DFT results

At the PBE level, the (100) face of GaAl₂As₃ (Imm2, No. 44) (6.1 Å film) shows a mean distance to the nearest neighbour of 2.473 Å, a distance between the film's outermost nuclei of 4.553 Å and a shortest distance between two atoms of 2.454 Å.

According to PBEsol, the (101̄0) face of AuCuSb₂ (P3̄m1, No. 164) (11.1 Å film) has a mean distance to the nearest neighbour of 2.640 Å, a distance between the film's outermost nuclei of 9.648 Å and a shortest distance between two atoms of 2.597 Å.

At the PBEsol level, the (010) face of CdAs (Pbca, No. 61) (3.9 Å film) shows a mean distance to the nearest neighbour of 2.563 Å, a distance between the film's outermost nuclei of 2.029 Å and a shortest distance between two atoms of 2.539 Å.

According to PBE, the (110) surface of GeCo (Pm-3m) (4.1 Å film) has a mean distance to the nearest neighbour of 2.495 Å, a distance between the film's outermost nuclei of 2.260 Å and a shortest distance between two atoms of 2.495 Å.

At the PBEsol level, the (110) surface of SnPbS2 (P4/mmm) (8.8 Å film) shows a mean distance to the nearest neighbour of 2.799 Å, a distance between the film's outermost nuclei of 5.690 Å and a shortest distance between two atoms of 2.748 Å.

At the PBE+D3(BJ) level, a freestanding sheet of PbZnSeTe (R3m, No. 160) (4 layers) shows a mean distance to the nearest neighbour of 2.692 Å, a height between the outermost atoms of 28.87 Å and a mean spacing of the layers of 7.962 Å.

According to PBE, the (010) face of Ta₂O₅ (Cmmm, No. 65) (6.6 Å film) has a mean distance to the nearest neighbour of 1.941 Å, a distance between the film's outermost nuclei of 4.548 Å and a shortest distance between two atoms of 1.892 Å.

At the PBE level, the (010) face of Hf₂ZrTiO₈ (Cmm2, No. 35) (3.4 Å film) shows a mean distance to the nearest neighbour of 1.992 Å, a distance between the film's outermost nuclei of 2.527 Å and a shortest distance between two atoms of 1.887 Å.

At the rev-vdW-DF2 level, a freestanding sheet of GeTe (Ibam, No. 72) (1 layer) shows a mean distance to the nearest neighbour of 2.777 Å, a height between the outermost atoms of 3.514 Å, a lattice constant a of 4.031 Å and a lattice constant b of 10.45 Å.

At the r²SCAN level, the (100) face of ThBi₂ (P4/nmm, No. 129) (11.3 Å film) shows a mean distance to the nearest neighbour of 3.210 Å, a distance between the film's outermost nuclei of 9.355 Å and a shortest distance between two atoms of 3.122 Å.

At the PBEsol level, the (112̄0) face of ordered Ta₀.₅Nb₀.₅C (P6̄m2, No. 187) (7.4 Å film) shows a mean distance to the nearest neighbour of 2.072 Å, a distance between the film's outermost nuclei of 5.977 Å and a shortest distance between two atoms of 2.013 Å.

According to PBEsol, the (111) face of RuGe₂ (Fm3̄m, No. 225) (16.9 Å film) has a mean distance to the nearest neighbour of 2.513 Å, a distance between the film's outermost nuclei of 14.94 Å and a shortest distance between two atoms of 2.490 Å.

At the PBE+D3(BJ) level, a freestanding sheet of HfZrSnSe₆ (P312, No. 149) (1 layer) shows a mean distance to the nearest neighbour of 2.691 Å, a height between the outermost atoms of 3.198 Å and a lattice constant a of 6.550 Å.

According to rev-vdW-DF2, a freestanding sheet of Hf₂VS₃Te₃ (Cm, No. 8) (1 layer) (remark: doubtful) has a mean distance to the nearest neighbour of 2.563 Å, a height between the outermost atoms of 3.325 Å, a lattice constant a of 3.630 Å and a lattice constant b of 18.86 Å.

At the PBEsol level, the (110) face of ordered PbS₀.₅Se₀.₅ (P4/mmm, No. 123) (6.0 Å film) shows a mean distance to the nearest neighbour of 2.741 Å, a distance between the film's outermost nuclei of 2.879 Å and a shortest distance between two atoms of 2.670 Å.

At the PBEsol level, the (101̄1) face of Au₂In₃Sn (R3̄m, No. 166) (4.0 Å film) shows a mean distance to the nearest neighbour of 2.776 Å, a distance between the film's outermost nuclei of 3.261 Å and a shortest distance between two atoms of 2.743 Å.

At the PBEsol level, the (010) face of AgAl₃ (R3̄m, No. 166) (4.3 Å film) shows a mean distance to the nearest neighbour of 2.795 Å, a distance between the film's outermost nuclei of 2.922 Å and a shortest distance between two atoms of 2.765 Å.

According to PBE+D3(BJ), a freestanding sheet of GeS₂ (P4₂/nmc, No. 137) (1 layer) has a mean distance to the nearest neighbour of 2.249 Å, a height between the outermost atoms of 2.855 Å and a lattice constant a of 3.476 Å.

According to PBE, the (110) surface of NaFeF3 (Cmcm) (12.1 Å film) has a mean distance to the nearest neighbour of 2.073 Å, a distance between the film's outermost nuclei of 11.12 Å and a shortest distance between two atoms of 1.901 Å.

According to PBE, the (001) face of PdAg₂ (Immm, No. 71) (13.0 Å film) has a mean distance to the nearest neighbour of 2.831 Å, a distance between the film's outermost nuclei of 11.40 Å and a shortest distance between two atoms of 2.814 Å.

At the PBEsol level, the (311) face of fluorite-type CoSi₂ (4.8 Å film) shows a mean distance to the nearest neighbour of 2.256 Å, a distance between the film's outermost nuclei of 3.739 Å and a shortest distance between two atoms of 2.234 Å.

At the PBE+D3(BJ) level, a freestanding sheet of GeCrTe₃ (R3̄, No. 148) (2 layers) shows a mean distance to the nearest neighbour of 2.591 Å, a height between the outermost atoms of 10.10 Å and a mean spacing of the layers of 6.661 Å.

At the PBE level, the (010) face of ordered Zr₀.₅Ti₀.₅O₂ (Pc, No. 7) (5.0 Å film) shows a mean distance to the nearest neighbour of 1.919 Å, a distance between the film's outermost nuclei of 4.201 Å and a shortest distance between two atoms of 1.836 Å.

At the r²SCAN level, the (100) face of In₃GaTe₂Se₂ (C2, No. 5) (4.1 Å film) shows a mean distance to the nearest neighbour of 2.662 Å, a distance between the film's outermost nuclei of 3.139 Å and a shortest distance between two atoms of 2.453 Å.

According to PBE, the (110) face of Nb₄PBr (P4mm, No. 99) (4.8 Å film) has a mean distance to the nearest neighbour of 2.582 Å, a distance between the film's outermost nuclei of 3.686 Å and a shortest distance between two atoms of 2.510 Å.

According to PBE, the (112̄0) face of NiAs-type CrSb (P6₃/mmc, No. 194) (8.0 Å film) has a mean distance to the nearest neighbour of 2.698 Å, a distance between the film's outermost nuclei of 6.291 Å and a shortest distance between two atoms of 2.680 Å.

According to PBE, the (101̄0) face of hexagonal antiperovskite Ba₃NBi (6.7 Å film) has a mean distance to the nearest neighbour of 2.884 Å, a distance between the film's outermost nuclei of 3.993 Å and a shortest distance between two atoms of 2.622 Å.

According to r²SCAN, the (010) face of W₅Mo (Cmmm, No. 65) (4.5 Å film) has a mean distance to the nearest neighbour of 2.604 Å, a distance between the film's outermost nuclei of 2.151 Å and a shortest distance between two atoms of 2.537 Å.

At the PBEsol level, the (11-20) surface of delafossite AgAlO2 (R-3m) (5.8 Å film) shows a mean distance to the nearest neighbour of 1.869 Å, a distance between the film's outermost nuclei of 4.478 Å and a shortest distance between two atoms of 1.769 Å.

At the PBEsol level, the (001) face of CoNi₂Si₆ (Immm, No. 71) (17.0 Å film) shows a mean distance to the nearest neighbour of 2.295 Å, a distance between the film's outermost nuclei of 15.13 Å and a shortest distance between two atoms of 2.244 Å.

At the PBE level, the (112̄0) face of CdSnTe₃ (R3m, No. 160) (6.5 Å film) shows a mean distance to the nearest neighbour of 2.796 Å, a distance between the film's outermost nuclei of 5.434 Å and a shortest distance between two atoms of 2.660 Å.

According to PBE+D3(BJ), a freestanding sheet of HfZrSe₂Te₂ (Pm, No. 6) (3 layers) has a mean distance to the nearest neighbour of 2.735 Å, a height between the outermost atoms of 16.16 Å and a mean spacing of the layers of 6.375 Å.